Relaxed structures from a DFT study of Cr at the (21-31) twin boundary in hcp Ru

They can include metastable forms and reference structures, such as a clean host or a free molecule. Learned potentials proposed many of the starting structures, and made any amorphous part.

A periodic cell (CrRu167, net moment 0.8 μB), relaxed in r2SCAN with the first 24 atoms held:
168
Lattice="8.6692 6.1701 0 -6.474 6.1701 0 0 0 24.8674" pbc="T T T"
Ru -2.416 6.273 0.571
Ru 2.632 6.273 0.571
Ru 7.68 6.273 0.571
Ru -1.919 2.56 0.914
Ru 3.129 2.56 0.914
Ru 1.702 8.73 0.914
Ru -0.534 4.715 1.592
Ru 4.514 4.715 1.592
Ru 3.087 10.885 1.592
Ru 0.551 2.303 1.689
Ru -0.875 8.473 1.689
Ru 4.173 8.473 1.689
Ru -2.361 2.955 23.524
Ru 2.687 2.955 23.524
Ru -3.431 5.287 23.465
Ru 1.617 5.287 23.465
Ru 6.665 5.287 23.465
Ru 1.261 9.125 23.524
Ru 0.234 3.251 24.295
Ru -1.192 9.421 24.295
Ru 3.856 9.421 24.295
Ru -5.105 6.892 24.648
Ru -0.057 6.892 24.648
Ru 4.99 6.892 24.648
Ru -3.016 4.41 2.404
Ru 2.032 4.411 2.404
Ru 0.606 10.58 2.404
Ru -4.114 6.792 2.514
Ru 0.933 6.792 2.514
Ru 5.981 6.791 2.514
Ru -0.159 0.36 3.264
Ru -1.585 6.53 3.263
Ru 3.462 6.53 3.263
Ru -1.244 2.754 3.48
Ru 3.804 2.755 3.481
Ru 2.379 8.925 3.48
Ru 1.277 2.462 4.16
Ru -0.149 8.632 4.163
Ru 4.898 8.629 4.165
Ru -4.86 4.865 4.262
Ru 0.188 4.864 4.26
Ru 5.234 4.865 4.261
Ru -2.337 4.576 4.997
Ru 2.71 4.574 4.999
Ru 1.285 10.745 4.997
Ru -3.404 6.973 5.142
Ru 1.643 6.973 5.142
Ru 6.694 6.971 5.141
Ru 0.547 0.51 5.863
Ru -0.879 6.681 5.861
Ru 4.168 6.68 5.861
Ru -0.527 2.929 6.027
Ru -1.956 9.101 6.028
Ru 3.092 9.101 6.024
Ru 0.575 8.789 6.737
Ru 5.622 8.788 6.738
Ru 2.007 2.625 6.754
Ru -4.131 5.04 6.885
Ru 0.918 5.037 6.887
Ru 5.964 5.037 6.886
Ru 3.434 4.745 7.64
Ru -1.603 4.756 7.638
Ru 2.018 10.923 7.636
Ru 2.388 7.145 7.765
Ru 7.437 7.145 7.763
Ru -2.66 7.155 7.777
Ru 4.904 6.849 8.482
Ru -5.19 6.856 8.488
Ru -0.15 6.854 8.481
Ru 0.2 3.104 8.608
Ru -1.248 9.263 8.606
Ru 3.817 9.269 8.601
Cr 2.76 2.805 9.249
Ru -2.304 2.804 9.284
Ru 1.322 8.97 9.286
Ru -3.437 5.185 9.536
Ru 1.611 5.171 9.533
Ru 6.655 5.181 9.533
Ru -0.912 4.886 10.259
Ru 4.121 4.89 10.268
Ru 2.7 11.066 10.268
Ru -0.531 1.113 10.364
Ru -1.959 7.287 10.354
Ru 3.09 7.283 10.362
Ru -4.46 7.072 11.014
Ru 0.586 7.055 11.027
Ru 5.628 7.054 11.032
Ru 0.97 3.206 11.081
Ru -0.485 9.391 11.091
Ru 4.564 9.391 11.091
Ru 3.39 2.926 11.834
Ru -1.653 2.922 11.854
Ru 1.967 9.091 11.86
Ru 2.249 5.45 12.213
Ru -2.797 5.453 12.214
Ru 7.303 5.452 12.211
Ru -5.481 6.07 12.997
Ru -0.439 6.074 12.997
Ru 4.611 6.069 13.003
Ru 0.483 3.625 13.342
Ru -0.928 9.782 13.345
Ru 4.118 9.785 13.348
Ru -0.89 1.46 14.02
Ru -2.317 7.627 14.023
Ru 2.732 7.629 14.025
Ru -1.981 3.869 14.119
Ru 3.07 3.867 14.109
Ru 1.646 10.042 14.119
Ru 1.591 1.764 14.83
Ru 0.166 7.934 14.834
Ru 5.212 7.932 14.836
Ru -3.785 5.554 14.944
Ru 1.263 5.553 14.942
Ru 6.311 5.553 14.945
Ru -1.268 5.815 15.692
Ru 3.779 5.811 15.692
Ru 2.355 11.985 15.691
Ru -0.181 3.419 15.905
Ru -1.609 9.588 15.907
Ru 3.44 9.589 15.911
Ru -2.701 3.714 16.593
Ru 2.345 3.714 16.589
Ru 0.919 9.884 16.592
Ru -3.038 7.479 16.69
Ru 2.01 7.479 16.69
Ru 7.058 7.479 16.691
Ru 0.913 1.6 17.425
Ru -0.514 7.77 17.426
Ru 4.534 7.768 17.427
Ru -4.497 5.373 17.571
Ru 0.551 5.373 17.57
Ru 5.599 5.373 17.57
Ru -1.971 5.663 18.29
Ru 3.076 5.662 18.29
Ru 1.65 11.833 18.29
Ru -0.893 3.243 18.456
Ru 4.154 3.243 18.455
Ru 2.728 9.413 18.456
Ru -3.424 3.554 19.167
Ru 1.623 3.554 19.166
Ru 0.197 9.725 19.167
Ru -3.767 7.307 19.315
Ru 1.281 7.307 19.315
Ru 6.329 7.307 19.315
Ru 0.181 1.421 20.066
Ru -1.245 7.591 20.066
Ru 3.803 7.591 20.066
Ru -5.239 5.198 20.194
Ru -0.191 5.198 20.193
Ru 4.857 5.198 20.194
Ru -2.706 5.493 20.912
Ru 2.342 5.493 20.912
Ru 7.389 5.493 20.912
Ru -1.618 3.076 21.031
Ru 3.429 3.076 21.031
Ru 2.003 9.246 21.032
Ru 0.881 3.372 21.716
Ru -0.546 9.542 21.717
Ru 4.502 9.542 21.717
Ru -4.458 7.162 21.968
Ru 0.59 7.162 21.968
Ru 5.637 7.162 21.968
Ru -0.5 1.277 22.696
Ru -1.926 7.447 22.697
Ru 3.121 7.447 22.696
Ru -0.889 5.061 22.795
Ru 4.159 5.061 22.796
Ru 2.733 11.231 22.795

A periodic cell (CrRu167, net moment 1.3 μB), relaxed in r2SCAN with the first 24 atoms held:
168
Lattice="8.6692 6.1701 0 -6.474 6.1701 0 0 0 24.8674" pbc="T T T"
Ru -2.416 6.273 0.571
Ru 2.632 6.273 0.571
Ru 7.68 6.273 0.571
Ru -1.919 2.56 0.914
Ru 3.129 2.56 0.914
Ru 1.702 8.73 0.914
Ru -0.534 4.715 1.592
Ru 4.514 4.715 1.592
Ru 3.087 10.885 1.592
Ru 0.551 2.303 1.689
Ru -0.875 8.473 1.689
Ru 4.173 8.473 1.689
Ru -2.361 2.955 23.524
Ru 2.687 2.955 23.524
Ru -3.431 5.287 23.465
Ru 1.617 5.287 23.465
Ru 6.665 5.287 23.465
Ru 1.261 9.125 23.524
Ru 0.234 3.251 24.295
Ru -1.192 9.421 24.295
Ru 3.856 9.421 24.295
Ru -5.105 6.892 24.648
Ru -0.057 6.892 24.648
Ru 4.99 6.892 24.648
Ru -3.016 4.41 2.403
Ru 2.032 4.41 2.403
Ru 0.606 10.58 2.404
Ru -4.115 6.792 2.513
Ru 0.933 6.792 2.513
Ru 5.981 6.792 2.513
Ru -0.159 0.36 3.263
Ru -1.585 6.53 3.262
Ru 3.462 6.529 3.263
Ru -1.244 2.755 3.479
Ru 3.805 2.755 3.479
Ru 2.378 8.925 3.479
Ru 1.277 2.461 4.162
Ru -0.149 8.631 4.162
Ru 4.899 8.631 4.162
Ru -4.861 4.865 4.26
Ru 0.186 4.865 4.259
Ru 5.234 4.865 4.261
Ru -2.338 4.575 4.995
Ru 2.71 4.576 4.996
Ru 1.283 10.745 4.997
Ru -3.404 6.971 5.14
Ru 1.644 6.972 5.14
Ru 6.691 6.971 5.139
Ru 0.544 0.51 5.859
Ru -0.882 6.681 5.86
Ru 4.166 6.681 5.86
Ru -0.531 2.931 6.023
Ru -1.957 9.101 6.024
Ru 3.09 9.101 6.024
Ru 2 2.618 6.737
Ru 0.572 8.79 6.736
Ru 5.62 8.789 6.736
Ru -4.133 5.038 6.884
Ru 0.916 5.038 6.883
Ru 5.963 5.038 6.884
Ru -1.608 4.753 7.632
Ru 3.441 4.754 7.634
Ru 2.013 10.921 7.637
Ru -2.663 7.147 7.764
Ru 2.386 7.148 7.763
Ru 7.434 7.146 7.762
Ru -0.148 6.849 8.481
Ru -5.193 6.851 8.479
Ru 4.903 6.851 8.481
Ru 0.191 3.098 8.597
Ru -1.234 9.27 8.601
Ru 3.814 9.27 8.6
Ru -2.308 2.801 9.283
Ru 2.741 2.804 9.284
Ru 1.318 8.973 9.288
Ru -3.441 5.184 9.535
Ru 1.61 5.182 9.528
Ru 6.654 5.183 9.538
Ru -0.921 4.906 10.253
Ru 4.122 4.898 10.269
Ru 2.695 11.066 10.268
Ru -0.536 1.116 10.36
Ru -1.961 7.285 10.369
Ru 3.091 7.285 10.367
Ru 0.579 7.046 11.023
Ru -4.476 7.063 11.033
Ru 5.63 7.06 11.033
Ru 0.935 3.234 11.085
Ru -0.495 9.386 11.091
Ru 4.558 9.391 11.092
Ru -1.651 2.931 11.861
Ru 3.382 2.92 11.866
Ru 1.954 9.086 11.869
Ru -2.8 5.443 12.212
Ru 2.248 5.456 12.205
Ru 7.3 5.452 12.213
Cr -0.483 6.027 12.985
Ru -5.486 6.074 13.003
Ru 4.611 6.068 13.007
Ru 4.121 9.781 13.349
Ru 0.535 3.574 13.366
Ru -0.921 9.777 13.353
Ru -0.896 1.455 14.029
Ru -2.319 7.633 14.028
Ru 2.72 7.625 14.023
Ru -1.963 3.871 14.117
Ru 3.079 3.88 14.119
Ru 1.653 10.045 14.124
Ru 1.589 1.753 14.845
Ru 5.21 7.933 14.838
Ru 1.27 5.545 14.935
Ru -3.773 5.551 14.941
Ru 6.31 5.551 14.95
Ru 0.167 7.941 14.85
Ru -1.261 5.814 15.693
Ru 3.784 5.82 15.696
Ru 2.358 11.984 15.699
Ru -0.182 3.423 15.916
Ru -1.611 9.594 15.915
Ru 3.443 9.589 15.915
Ru -2.701 3.714 16.594
Ru 2.347 3.714 16.594
Ru 0.919 9.876 16.593
Ru -3.041 7.482 16.693
Ru 2.016 7.477 16.699
Ru 7.058 7.479 16.694
Ru 0.912 1.6 17.433
Ru -0.508 7.768 17.428
Ru 4.537 7.77 17.431
Ru -4.493 5.374 17.573
Ru 0.554 5.373 17.575
Ru 5.602 5.374 17.575
Ru -1.969 5.665 18.289
Ru 3.078 5.663 18.293
Ru 1.652 11.832 18.292
Ru -0.892 3.244 18.459
Ru 4.156 3.243 18.458
Ru 2.729 9.413 18.458
Ru -3.423 3.555 19.17
Ru 1.625 3.554 19.169
Ru 0.199 9.724 19.171
Ru -3.765 7.307 19.317
Ru 1.282 7.307 19.318
Ru 6.331 7.306 19.319
Ru 0.182 1.421 20.07
Ru -1.244 7.591 20.069
Ru 3.804 7.591 20.069
Ru -5.238 5.199 20.195
Ru -0.19 5.198 20.195
Ru 4.858 5.198 20.197
Ru -2.705 5.493 20.913
Ru 2.343 5.492 20.914
Ru 7.39 5.492 20.913
Ru -1.618 3.077 21.034
Ru 3.431 3.076 21.034
Ru 2.004 9.246 21.034
Ru 0.881 3.371 21.718
Ru -0.545 9.542 21.719
Ru 4.503 9.543 21.717
Ru -4.458 7.162 21.97
Ru 0.59 7.162 21.97
Ru 5.638 7.162 21.969
Ru -0.5 1.277 22.698
Ru -1.926 7.447 22.697
Ru 3.122 7.447 22.698
Ru -0.888 5.06 22.796
Ru 4.16 5.061 22.797
Ru 2.733 11.231 22.797

A slab (CrRu167, net moment 9.4 μB), relaxed in r2SCAN with the first 24 atoms held:
168
Lattice="8.6692 6.1701 0 -6.474 6.1701 0 0 0 36.56" pbc="T T F"
Ru -3.426 5.297 16.71
Ru 1.621 5.297 16.71
Ru 6.669 5.297 16.71
Ru -2.357 2.965 16.772
Ru 2.691 2.965 16.772
Ru 1.265 9.135 16.772
Ru 0.242 3.263 17.549
Ru -1.184 9.433 17.549
Ru 3.864 9.433 17.549
Ru -5.107 6.9 17.895
Ru -0.059 6.9 17.895
Ru 4.989 6.9 17.895
Ru -2.416 6.271 18.692
Ru 2.632 6.271 18.692
Ru 7.679 6.271 18.692
Ru -1.924 2.556 19.03
Ru 3.123 2.556 19.03
Ru 1.697 8.726 19.03
Ru -0.541 4.71 19.712
Ru 4.506 4.71 19.712
Ru 3.08 10.88 19.712
Ru 0.541 2.297 19.809
Ru -0.885 8.467 19.809
Ru 4.162 8.467 19.809
Ru -5.607 5.982 6.496
Ru -0.56 5.982 6.497
Ru 4.488 5.982 6.497
Ru 0.576 3.576 6.623
Ru -0.851 9.746 6.623
Ru 4.197 9.746 6.623
Ru -1.929 3.941 7.256
Ru 3.119 3.941 7.256
Ru 1.692 10.111 7.256
Ru -0.891 1.531 7.42
Ru -2.317 7.701 7.42
Ru 2.73 7.701 7.42
Ru 1.646 1.752 8.11
Ru 0.22 7.922 8.11
Ru 5.268 7.923 8.11
Ru -3.785 5.565 8.198
Ru 1.263 5.565 8.198
Ru 6.31 5.565 8.198
Ru -1.262 5.819 8.944
Ru 3.785 5.819 8.944
Ru 2.359 11.989 8.944
Ru -0.165 3.411 9.081
Ru -1.591 9.581 9.081
Ru 3.457 9.581 9.081
Ru -2.7 3.725 9.815
Ru 2.348 3.725 9.815
Ru 0.921 9.895 9.815
Ru -3.04 7.487 9.978
Ru 2.008 7.486 9.978
Ru 7.055 7.486 9.978
Ru 0.909 1.616 10.702
Ru -0.517 7.786 10.702
Ru 4.53 7.786 10.702
Ru -4.491 5.386 10.828
Ru 0.557 5.386 10.828
Ru 5.604 5.386 10.828
Ru -1.967 5.671 11.559
Ru 3.081 5.671 11.559
Ru 1.655 11.841 11.559
Ru -0.89 3.261 11.707
Ru 4.158 3.261 11.707
Ru 2.732 9.431 11.707
Ru -3.419 3.568 12.402
Ru 1.629 3.568 12.402
Ru 0.202 9.738 12.402
Ru -3.765 7.316 12.571
Ru 1.283 7.316 12.571
Ru 6.331 7.316 12.571
Ru 0.184 1.429 13.315
Ru -1.242 7.599 13.315
Ru 3.806 7.599 13.315
Ru -5.232 5.206 13.444
Ru -0.184 5.205 13.444
Ru 4.863 5.205 13.444
Ru -2.7 5.505 14.168
Ru 2.348 5.504 14.168
Ru 7.395 5.505 14.168
Ru -1.617 3.084 14.281
Ru 3.431 3.084 14.281
Ru 2.005 9.254 14.281
Ru 0.882 3.382 14.972
Ru -0.545 9.553 14.972
Ru 4.503 9.553 14.972
Ru -4.456 7.173 15.223
Ru 0.592 7.173 15.223
Ru 5.639 7.173 15.223
Ru -0.496 1.285 15.956
Ru -0.884 5.069 16.049
Ru 4.163 5.07 16.049
Ru -1.922 7.455 15.956
Ru 3.125 7.455 15.956
Ru 2.737 11.24 16.049
Ru -3.024 4.407 20.517
Ru 2.023 4.407 20.518
Ru 0.597 10.577 20.517
Ru -4.125 6.787 20.627
Ru 0.922 6.786 20.627
Ru 5.97 6.785 20.626
Ru -0.17 0.356 21.377
Ru -1.596 6.525 21.377
Ru 3.451 6.526 21.377
Ru -1.253 2.749 21.593
Ru 3.795 2.749 21.594
Ru 2.367 8.919 21.592
Ru 1.267 2.454 22.282
Ru -0.161 8.625 22.278
Ru 4.887 8.623 22.279
Ru -4.868 4.862 22.37
Ru 0.179 4.861 22.369
Ru 5.225 4.862 22.369
Ru -2.346 4.567 23.112
Ru 2.703 4.566 23.111
Ru 1.276 10.736 23.11
Ru -3.412 6.968 23.262
Ru 1.633 6.97 23.263
Ru 6.685 6.968 23.26
Ru 0.539 0.504 23.979
Ru -0.885 6.672 23.98
Ru 4.159 6.673 23.981
Ru -0.538 2.923 24.151
Ru -1.967 9.096 24.156
Ru 3.084 9.096 24.151
Ru 1.994 2.625 24.868
Ru 0.564 8.794 24.857
Ru 5.611 8.793 24.858
Ru -4.137 5.033 24.989
Ru 0.911 5.027 24.991
Ru 5.956 5.031 24.99
Ru -1.611 4.744 25.731
Ru 3.427 4.736 25.735
Ru 2.007 10.913 25.727
Ru 2.364 7.146 25.86
Ru 7.412 7.146 25.858
Ru -2.683 7.157 25.873
Ru -5.203 6.846 26.586
Ru 4.888 6.846 26.579
Ru -0.166 6.852 26.579
Ru 0.187 3.085 26.749
Ru -1.255 9.251 26.747
Ru 3.801 9.258 26.743
Ru -2.337 2.775 27.476
Cr 2.707 2.776 27.486
Ru 1.288 8.942 27.475
Ru -3.43 5.181 27.614
Ru 1.62 5.171 27.611
Ru 6.663 5.18 27.609
Ru -0.523 1.115 28.444
Ru -0.899 4.921 28.354
Ru 4.142 4.917 28.36
Ru -1.945 7.288 28.44
Ru 3.097 7.283 28.443
Ru 2.717 11.096 28.358
Ru -4.483 7.076 29.111
Ru 0.572 7.056 29.137
Ru 5.611 7.058 29.139
Ru 0.97 3.281 29.275
Ru -0.47 9.471 29.294
Ru 4.572 9.47 29.296
Ru -1.606 2.938 29.932
Ru 3.437 2.937 29.882
Ru 2.028 9.108 29.934
Ru -2.715 5.342 30.056
Ru 7.366 5.345 30.058
Ru 2.327 5.356 30.056

A slab (CrRu167, net moment 9.4 μB), relaxed in r2SCAN with the first 24 atoms held:
168
Lattice="8.6692 6.1701 0 -6.474 6.1701 0 0 0 36.56" pbc="T T F"
Ru -3.426 5.297 16.71
Ru 1.621 5.297 16.71
Ru 6.669 5.297 16.71
Ru -2.357 2.965 16.772
Ru 2.691 2.965 16.772
Ru 1.265 9.135 16.772
Ru 0.242 3.263 17.549
Ru -1.184 9.433 17.549
Ru 3.864 9.433 17.549
Ru -5.107 6.9 17.895
Ru -0.059 6.9 17.895
Ru 4.989 6.9 17.895
Ru -2.416 6.271 18.692
Ru 2.632 6.271 18.692
Ru 7.679 6.271 18.692
Ru -1.924 2.556 19.03
Ru 3.123 2.556 19.03
Ru 1.697 8.726 19.03
Ru -0.541 4.71 19.712
Ru 4.506 4.71 19.712
Ru 3.08 10.88 19.712
Ru 0.541 2.297 19.809
Ru -0.885 8.467 19.809
Ru 4.162 8.467 19.809
Ru -5.607 5.982 6.497
Ru -0.56 5.982 6.497
Ru 4.488 5.982 6.497
Ru 0.575 3.576 6.623
Ru -0.851 9.746 6.623
Ru 4.197 9.746 6.623
Ru -1.929 3.941 7.256
Ru 3.119 3.941 7.256
Ru 1.692 10.111 7.256
Ru -0.891 1.531 7.42
Ru -2.317 7.701 7.42
Ru 2.73 7.701 7.42
Ru 1.646 1.753 8.11
Ru 0.22 7.923 8.11
Ru 5.267 7.923 8.11
Ru -3.785 5.565 8.198
Ru 1.263 5.565 8.198
Ru 6.31 5.565 8.198
Ru -1.263 5.819 8.944
Ru 3.785 5.819 8.944
Ru 2.359 11.989 8.944
Ru -0.165 3.411 9.081
Ru -1.591 9.581 9.081
Ru 3.457 9.581 9.081
Ru -2.7 3.725 9.815
Ru 2.347 3.725 9.815
Ru 0.921 9.895 9.815
Ru -3.04 7.487 9.978
Ru 2.008 7.487 9.978
Ru 7.055 7.487 9.978
Ru 0.909 1.616 10.702
Ru -0.517 7.786 10.702
Ru 4.53 7.786 10.702
Ru -4.491 5.386 10.828
Ru 0.556 5.386 10.828
Ru 5.604 5.386 10.828
Ru -1.967 5.671 11.559
Ru 3.081 5.671 11.559
Ru 1.655 11.841 11.559
Ru -0.89 3.261 11.707
Ru 4.158 3.261 11.707
Ru 2.732 9.431 11.707
Ru -3.419 3.569 12.402
Ru 1.629 3.568 12.402
Ru 0.202 9.739 12.402
Ru -3.765 7.316 12.571
Ru 1.283 7.316 12.571
Ru 6.331 7.316 12.571
Ru 0.184 1.429 13.315
Ru -1.242 7.6 13.315
Ru 3.806 7.599 13.315
Ru -5.232 5.206 13.444
Ru -0.185 5.205 13.444
Ru 4.863 5.206 13.444
Ru -2.7 5.505 14.168
Ru 2.347 5.504 14.168
Ru 7.395 5.505 14.168
Ru -1.617 3.084 14.281
Ru 3.431 3.084 14.281
Ru 2.004 9.254 14.281
Ru 0.881 3.383 14.972
Ru -0.545 9.553 14.972
Ru 4.503 9.553 14.972
Ru -4.456 7.173 15.223
Ru 0.592 7.173 15.223
Ru 5.639 7.173 15.223
Ru -0.496 1.285 15.956
Ru -0.884 5.07 16.049
Ru 4.163 5.07 16.049
Ru -1.922 7.455 15.956
Ru 3.125 7.455 15.956
Ru 2.737 11.24 16.049
Ru -3.024 4.407 20.519
Ru 2.023 4.407 20.519
Ru 0.597 10.577 20.517
Ru -4.125 6.786 20.626
Ru 0.923 6.786 20.627
Ru 5.971 6.786 20.627
Ru -0.169 0.355 21.377
Ru -1.595 6.525 21.378
Ru 3.452 6.525 21.378
Ru -1.253 2.75 21.592
Ru 3.795 2.749 21.593
Ru 2.368 8.918 21.593
Ru 1.267 2.455 22.278
Ru -0.161 8.623 22.278
Ru 4.888 8.625 22.277
Ru -4.87 4.862 22.371
Ru 0.18 4.864 22.375
Ru 5.226 4.862 22.371
Ru -2.346 4.566 23.11
Ru 2.703 4.566 23.114
Ru 1.277 10.736 23.111
Ru -3.411 6.969 23.26
Ru 1.637 6.968 23.26
Ru 6.684 6.968 23.259
Ru 0.538 0.505 23.98
Ru -0.887 6.676 23.983
Ru 4.16 6.673 23.981
Ru -0.539 2.926 24.152
Ru -1.963 9.092 24.153
Ru 3.083 9.094 24.154
Ru 1.987 2.626 24.859
Ru 0.564 8.794 24.859
Ru 5.611 8.794 24.859
Ru -4.137 5.03 24.989
Ru 0.911 5.028 25.001
Ru 5.961 5.033 24.992
Ru -1.608 4.741 25.729
Ru 3.431 4.742 25.742
Ru 2.005 10.914 25.729
Ru -2.684 7.143 25.858
Ru 2.363 7.144 25.87
Ru 7.413 7.147 25.86
Ru -5.205 6.846 26.581
Ru -0.156 6.839 26.592
Ru 4.888 6.846 26.578
Ru 0.185 3.094 26.742
Ru -1.252 9.259 26.748
Ru 3.801 9.258 26.745
Ru -2.33 2.773 27.475
Ru 2.715 2.783 27.478
Ru 1.287 8.942 27.475
Ru -3.433 5.184 27.611
Cr 1.62 5.174 27.623
Ru 6.664 5.181 27.611
Ru -0.9 4.932 28.347
Ru 4.127 4.918 28.346
Ru -0.521 1.112 28.443
Ru -1.943 7.28 28.441
Ru 3.095 7.276 28.43
Ru 2.717 11.095 28.356
Ru -4.485 7.061 29.136
Ru 0.56 7.058 29.123
Ru 5.616 7.06 29.141
Ru 0.964 3.33 29.287
Ru -0.475 9.47 29.303
Ru 4.566 9.462 29.299
Ru -1.588 2.945 29.928
Ru 3.472 2.925 29.927
Ru 2.032 9.107 29.935
Ru 2.279 5.342 29.997
Ru -2.734 5.333 30.06
Ru 7.371 5.344 30.06

A slab (CrRu167, net moment 8.9 μB), relaxed in r2SCAN with the first 24 atoms held:
168
Lattice="8.6692 6.1701 0 -6.474 6.1701 0 0 0 36.56" pbc="T T F"
Ru -3.426 5.297 16.71
Ru 1.621 5.297 16.71
Ru 6.669 5.297 16.71
Ru -2.357 2.965 16.772
Ru 2.691 2.965 16.772
Ru 1.265 9.135 16.772
Ru 0.242 3.263 17.549
Ru -1.184 9.433 17.549
Ru 3.864 9.433 17.549
Ru -5.107 6.9 17.895
Ru -0.059 6.9 17.895
Ru 4.989 6.9 17.895
Ru -2.416 6.271 18.692
Ru 2.632 6.271 18.692
Ru 7.679 6.271 18.692
Ru -1.924 2.556 19.03
Ru 3.123 2.556 19.03
Ru 1.697 8.726 19.03
Ru -0.541 4.71 19.712
Ru 4.506 4.71 19.712
Ru 3.08 10.88 19.712
Ru 0.541 2.297 19.809
Ru -0.885 8.467 19.809
Ru 4.162 8.467 19.809
Ru -5.608 5.982 6.497
Ru -0.56 5.982 6.497
Ru 4.488 5.982 6.497
Ru 0.575 3.576 6.623
Ru -0.851 9.746 6.623
Ru 4.197 9.746 6.623
Ru -1.929 3.941 7.256
Ru 3.118 3.941 7.256
Ru 1.692 10.111 7.256
Ru -0.891 1.531 7.42
Ru -2.318 7.701 7.42
Ru 2.73 7.701 7.42
Ru 1.646 1.753 8.11
Ru 0.22 7.923 8.11
Ru 5.267 7.923 8.11
Ru -3.785 5.566 8.198
Ru 1.262 5.566 8.198
Ru 6.31 5.566 8.198
Ru -1.263 5.819 8.944
Ru 3.785 5.819 8.944
Ru 2.359 11.989 8.943
Ru -0.165 3.411 9.081
Ru -1.591 9.582 9.081
Ru 3.456 9.581 9.081
Ru -2.701 3.725 9.815
Ru 2.347 3.725 9.815
Ru 0.921 9.895 9.815
Ru -3.04 7.487 9.978
Ru 2.007 7.487 9.978
Ru 7.055 7.487 9.978
Ru 0.909 1.616 10.702
Ru -0.517 7.786 10.702
Ru 4.53 7.786 10.702
Ru -4.491 5.386 10.828
Ru 0.556 5.386 10.828
Ru 5.604 5.386 10.828
Ru -1.967 5.671 11.559
Ru 3.081 5.671 11.559
Ru 1.655 11.841 11.559
Ru -0.89 3.261 11.707
Ru 4.158 3.261 11.707
Ru 2.732 9.431 11.707
Ru -3.419 3.569 12.402
Ru 1.628 3.568 12.402
Ru 0.202 9.739 12.402
Ru -3.765 7.316 12.571
Ru 1.283 7.316 12.572
Ru 6.331 7.316 12.572
Ru 0.184 1.429 13.315
Ru -1.242 7.599 13.315
Ru 3.806 7.599 13.315
Ru -5.232 5.206 13.444
Ru -0.185 5.205 13.444
Ru 4.863 5.205 13.444
Ru -2.7 5.505 14.168
Ru 2.347 5.505 14.168
Ru 7.395 5.505 14.168
Ru -1.617 3.084 14.281
Ru 3.43 3.084 14.281
Ru 2.004 9.254 14.281
Ru 0.882 3.382 14.972
Ru -0.545 9.553 14.972
Ru 4.503 9.553 14.972
Ru -4.456 7.173 15.224
Ru 0.592 7.173 15.223
Ru 5.639 7.173 15.223
Ru -0.496 1.285 15.956
Ru -0.884 5.07 16.049
Ru 4.163 5.07 16.049
Ru -1.922 7.455 15.956
Ru 3.125 7.455 15.956
Ru 2.737 11.24 16.049
Ru -3.023 4.407 20.519
Ru 2.024 4.406 20.521
Ru 0.597 10.577 20.518
Ru -4.125 6.786 20.628
Ru 0.923 6.786 20.63
Ru 5.971 6.786 20.627
Ru -0.169 0.355 21.377
Ru -1.595 6.525 21.379
Ru 3.453 6.525 21.377
Ru -1.253 2.75 21.594
Ru 3.794 2.749 21.593
Ru 2.368 8.919 21.593
Ru 1.266 2.455 22.279
Ru -0.16 8.624 22.278
Ru 4.888 8.624 22.277
Ru -4.869 4.861 22.371
Ru 0.179 4.862 22.375
Ru 5.226 4.863 22.369
Ru -2.345 4.567 23.113
Ru 2.701 4.567 23.112
Ru 1.276 10.736 23.11
Ru -3.41 6.969 23.259
Ru 1.637 6.968 23.26
Ru 6.684 6.969 23.261
Ru 0.54 0.504 23.98
Ru -0.886 6.673 23.982
Ru 4.159 6.674 23.981
Ru -0.539 2.926 24.152
Ru -1.964 9.095 24.152
Ru 3.083 9.096 24.15
Ru 1.989 2.624 24.861
Ru 0.564 8.792 24.86
Ru 5.611 8.794 24.861
Ru -4.138 5.029 24.991
Ru 0.914 5.033 25.004
Ru 5.959 5.031 24.99
Ru -1.614 4.742 25.733
Ru 3.437 4.742 25.735
Ru 2.01 10.911 25.729
Ru -2.685 7.146 25.862
Ru 2.368 7.143 25.873
Ru 7.412 7.144 25.858
Ru -5.206 6.843 26.582
Ru 4.892 6.846 26.575
Ru -0.165 6.85 26.587
Ru -1.249 9.25 26.746
Ru 3.798 9.251 26.747
Ru 0.181 3.086 26.751
Ru -2.336 2.774 27.477
Ru 2.713 2.778 27.475
Ru 1.277 8.951 27.476
Ru -3.428 5.175 27.616
Ru 1.614 5.177 27.613
Ru 6.668 5.187 27.61
Ru -0.521 1.111 28.449
Ru -0.892 4.921 28.363
Ru 4.146 4.922 28.352
Ru -1.956 7.282 28.44
Ru 3.106 7.303 28.446
Ru 2.713 11.093 28.359
Ru -4.483 7.035 29.138
Ru 0.545 7.085 29.134
Ru 5.609 7.058 29.137
Ru 0.934 3.24 29.295
Ru -0.49 9.497 29.309
Ru 4.579 9.471 29.302
Ru -1.603 2.926 29.945
Ru 3.467 2.916 29.936
Ru 2.017 9.111 29.931
Ru -2.714 5.349 30.065
Cr 2.299 5.354 30.145
Ru 7.36 5.359 30.065
